r²SCAN run on P transport along the Σ9 (221) symmetric [1-10]-tilt grain boundary in face-centered cubic Cu (remark: this method missed its lab check) finished: energy difference between substitutional P and the most stable state of P there = 0.00 eV, energy of the P–vacancy complex on Cu sites above the most stable P configuration there = 0.40 eV, relative energy of the P interstitial or interstitialcy, referenced to the most stable P state there = 0.37 eV